First-principles data

otherwise adsorbate-free InN(101̄0) surface, reaction H2O(g) + H* → OH* + H2(g) (exchange with a surface group; the molecule's H atom bonds to the surface group's H atom, and the rest of the molecule stays on the surface) at a surface In atom, 1.61 nm² cell / HSE06-D3(BJ)//r2SCAN+rVV10 (remark: not checked against measurements) / surface reaction barrier from the adsorbed reactant, E_act 0.98 eV / transition-state energy relative to the separated reactants 0.11 eV / Eb,rev referenced to the adsorbed products 0.36 eV
MgZn₃Se₄ (P4̄3m), point defect Re_Zn, an ordered alloy / DD-RSH-CAM (remark: spin-orbit coupling matters here, and is left out; less sure for a partly filled d or f shell; a charge may not be stable) / trap level Et − Ev (3+/2+) 0.29 eV / trap depth Ec − Et (3+/2+) 3.08 eV
layered hexagonal (held flat) Al0.75Sc0.25N with O on 6.25% of the anion sites and compensating vacancies on 2.08% of the cation sites, clamped to the wurtzite phase's (0001) plane at -2% biaxial strain, one quasi-random Al35Sc12N45O3 cell / r2SCAN (remark: not checked against measurements) / unit-cell edge length a 3.160 Å / unit-cell edge c 4.607 Å
F₂ adsorbed on Si(111) with monolayer CH₃ termination of the top Si atoms, coverage 0.87 per nm², reacted: split into CH3F (with CH3 from the surface, unbound) and F (on Si), 1 F-F bond opened / r2SCAN+rVV10 / length of the shortest adsorbate-to-surface F-Si bond 1.64 Å / length of the shortest adsorbate-to-surface F-C bond 1.39 Å
AlN in the flat-layer P6_3/mmc-type hexagonal structure (planarity imposed), with Mg on 16.7% and Sn on 16.7% of cation sites, stress-free, one quasi-random Al32Mg8Sn8N48 cell / r2SCAN+rVV10 / cell volume per cation 21.59 Å³ / c/a 1.273
cubic diamond (C), point defect Mg_C, net spin 3 μB at charge +1 and 2 μB at charge 0 / HISS (remark: such barriers missed their lab check, and real ones can be far lower) / Marcus activation energy for hole capture by the defect in charge state 0 2.36 eV
Bi₃SbTe₆ (R3̄m), point defect Znᵢ, an ordered alloy, with the pure elements as reservoirs / r2SCAN+rVV10 with HSE06 band edges (remark: a lower state may be missing; not checked against measurements) / energy of defect formation with the Fermi level at the gap centre 0.10 eV / equilibrium charge state for a mid-gap Fermi level 2 e
interstitially incorporated H close to where an amorphous HfO₂ film meets a single layer of WSe₂, 0.3 Å into the monolayer WSe2 from interface 1, bonded to 1 O at charge +1, bonded to 1 Hf at charge -1 / TASK (remark: one site in one model; the same calculation in HSE06 missed its lab check) / effective correlation energy U for defect charge q = 0 -3.15 eV
wurtzite AlN (P6₃mc), (Y_Al + B_Al) complex, charge -1, Cs symmetry, local vibrational mode: the 2nd highest of 3, mostly of atoms other than the defect's B, in a phonon gap / PBEsol at r2SCAN's lattice (remark: its lab check passed, but had no case like this) / harmonic vibrational frequency 602 cm-1
2H-MoS2 (P63/mmc) with Zr on 4.17% of the Mo sites (7.7×10²⁰ cm⁻³), bulk layered crystal, periodic array of neutral dopants, at the undoped r2SCAN+rVV10 lattice, no spin-orbit coupling / TASK on r2SCAN+rVV10 geometries (remark: not checked against measurements; its carriers just fill a band of the ordered array, and might be free in a random alloy) / doping-induced valence band edge shift (aligned at the host cores) 0.136 eV / spectral weight retained by the valence band edge 86 % / atom-projected weight of Zr at the valence band edge EV 2.8 % / dopant-induced CB edge shift (host-core reference) 0.032 eV / spectral weight retained by the conduction band edge 93 % / proportion of the CBM wavefunction residing on Zr 0.2 %
(Ga, V)-codoped t-ZrO₂ (P42/nmc) with dopants on 6.25% and 6.25% of cation sites, respectively, stress-free, one quasi-random Zr28Ga2V2O64 cell / LDA (remark: the same calculation in r2SCAN+rVV10 missed its lab check; the tetragonal cell is distorted, and is tetragonal only on average) / energy difference from the monoclinic phase, E − E_monoclinic -4.1 meV per formula unit
aqueous-phase Si–O bond scission by H₃PO₄ + H₃O⁺ in the SiO₂ model cluster Si(OSiH₃)(OH)₂-OSiH₃, 3 further explicit waters, etchant at 1 mol/L, its parts already together, an alternative to the lowest path found, associative path / r2SCAN-D4/SMD//B3LYP-D4 (remark: this method missed its lab check) / Gibbs free energy of activation ΔG‡ at 25 °C for the greatest climb from the reactants or any previously reached minimum 76.8 kJ/mol
W(110), with half a layer of O in threefold hollows (2×1), surface W atom (bonded to 2 O and 10 W, and to N of the adsorbate; 1.0 Å below the adsorbate-free surface's top heavy atom) beside the adsorbed product of the step Ti(NMe2)4 → Ti(NMe2)3* + NMe2*, coverage 0.88 per nm² / r2SCAN+rVV10 (remark: the product may have lower forms) / smallest bonded W–O distance 2.08 Å / d_max(W–O) 2.11 Å / shortest W–W bond 2.59 Å / longest W–W bond 3.26 Å / W(surface)-N(adsorbate) bond distance 2.23 Å
a-InZnO (In:Zn = 1:5), Zn atom (bonded to 4 O; to 5 O without the defect; 2.50 Å from the defect) at an O vacancy (charge 0; the missing O was bonded to 4 Zn; nearest metals Zn at 1.6 Å, Zn at 1.7 Å, Zn at 1.8 Å, Zn at 2.5 Å and In at 3.0 Å) / LAK on r2SCAN geometries (remark: such values missed their lab check; a learned potential made the glass; it may ionize in a larger cell) / QCC C_Q for Zn-67 -19.5 MHz
adsorbed NH₃ + adsorbed I → adsorbed NH₂ + adsorbed HI on Si-terminated Mo₅Si₃(110) / r2SCAN+rVV10//rev-vdW-DF2 (remark: not checked against measurements) / ΔrE for separately adsorbed species 1.19 eV
a-GaZnO (Ga:Zn = 1:2), O atom (bonded to 1 Ga and 3 Zn; 3.98 Å from the defect) at interstitial H (charge -1; as a hydroxyl; nearest metals Ga at 2.3 Å, Ga at 2.5 Å, Ga at 2.5 Å, Zn at 3.0 Å and Zn at 3.5 Å) / LAK on r2SCAN geometries (remark: such values missed their lab check; a learned potential made the glass; metals trap two of the electrons, and in HSE06 such forms are almost never as stable as charge +1) / oxygen-17 quadrupolar coupling C_Q 3.06 MHz
amorphous HfO2 with 6.7 F per nm², Cl atom (bonded to Al) of intact adsorbed AlCl3, coverage 0.84 per nm² / PBEsol ΔSCF on r2SCAN+rVV10 geometries (remark: its lab check passed, but had no case like this; one small patch, and a learned potential made the glass; the surface is metastable, as it has a lower form) / Cl 2p3/2 core-level binding energy (CLBE, from the surface's pre-adsorption vacuum level, aligned to one measured peak) 205.56 eV
adsorbate-free Ir (111) facet, C atom (in C2H6Al; bonded to 3 H and Al, and to Ir of the surface) of the adsorbed product of the step AlHMe2 → AlMe2* + H*, coverage 0.98 per nm² / r2SCAN on r2SCAN+rVV10 geometries (remark: the product may have lower forms) / net Bader charge of the carbon atom in the ground state -0.42 e / Bader atomic charge q(C) in the core-hole final state, hole charge counted -1.21 e / adsorbate's uptake of Bader electrons in response to core ionisation (overstates the charge transfer) 0.67
CHCCHCCO adsorbed on Rh(100) / rev-vdW-DF2 / vibrational zero-point energy change accompanying adsorption 0.03 eV / q_Bader(ads) -0.64 e / Δφ on adsorption at 1.16 nm² per adsorbate -0.13 eV / maximum harmonic vibrational wavenumber of the adsorbate 2996 cm-1
CoSi₂ (Fm3̄m), vacancy-mediated Rh diffusion, on Co's site, paired with a vacancy of Co / PBEsol on r2SCAN geometries (remark: the same calculation in r2SCAN missed its lab check; an upper bound) / extrinsic diffusion activation energy (fixed vacancy concentration) 2.41 eV
HF₂⁻-induced Si–Si cleavage of Si(SiH₃)F₂-SiH₃ in water (cluster model for Si), 4 further explicit waters, etchant at 1 mol/L, associative path / ωB97M-V/C-PCM//B3LYP-D4 (remark: this method missed its lab check; the change with temperature is unreliable) / log10(k_Eyring/s⁻¹) per bond at 80 °C with 1 mol/L etchant 2.6
TiO₂ in the rutile structure with In on 2 of the Ti sites and 1 O site left vacant in 16 formula units, lowest arrangement found, stress-free, space group P1, the ideal rutile cell's axes a ≤ b / r2SCAN+rVV10 (remark: not checked against measurements; the rutile cell can't hold a distortion that may lower it) / unit-cell edge length a 4.621 Å / unit cell parameter b 4.635 Å / cell parameter along the c axis 3.011 Å / cell volume per formula unit 32.23 Å³ / maximum lattice angle deviation from 90° 1.8 degrees
ZrC (Fm-3m), Sb migration by the vacancy mechanism, on Zr's site, paired with a vacancy of Zr / RPBE on r2SCAN geometries (remark: not checked against measurements) / solute–vacancy binding energy (positive = attractive) 2.70 eV
one Se atom on a free-standing trigonal-prismatic (1H) WS₂ monolayer with one missing S in each face at the closest possible spacing, at the transition state for passing through / r2SCAN+rVV10 (remark: bonds of the sheet break open) / total m_spin 2 Bohr magnetons